Compound; Symmetry; Case; Method; Density of states within about 0.4 eV of the Fermi level [states/eV per atom]
Hf2V3Co; R-3m; neutral N interstitial, 24-atom cell; DFT (PBEsol); 1.004
Sr4Pt2Cd6AlGa7; I-42m; -; DFT (r2SCAN); 0.424